Simulation summary

Ba3MoO6 in #12
functional: SCAN+rVV10
calculated smallest direct gap: 2.754 eV

MgCd3Te4 in #156
functional: PBEsol
lowest optical phonon at the zone centre (negative if imaginary): 23.30 cm⁻¹

MgZn5GeO8 in #71
functional: PBEsol
energy of formation: -1.6 eV per atom

Rh2ZnGe in #123
functional: PBEsol
elastic Debye temperature: 326.2 K

Hf2PdIr in #225
functional: PBEsol
remark: doubtful
mean Fermi velocity: 5.048 10⁵ m/s

Ca2LaNbO6 in #12
functional: SevenNet-0 (machine-learned potential)
shear modulus (Hill average): 47.37 GPa
Young's modulus (Hill average): 125.7 GPa
Poisson's ratio (Hill average): 0.326
longitudinal speed of sound in a polycrystal: 6.308 km/s
transverse speed of sound in a polycrystal: 3.202 km/s
elastic Debye temperature: 436.6 K

Bi2LuO4F in #12
functional: PBEsol
hole mass (harmonic mean over directions): 1.018 m_e

Ir2CuAl in #99
functional: HISS
volume: 13 Å³ per atom